DFT results

We ran r²SCAN on a (107)-oriented surface of Zr$_4$Cu$_3$ in I4/mmm, No. 139 and found that its work function Φ is 3.8 eV. We ran PBEsol on a (211)-oriented surface of Ti$_2$WSi$_2$ in P4/mbm, No. 127 and found that its work function Φ is 4.4 eV.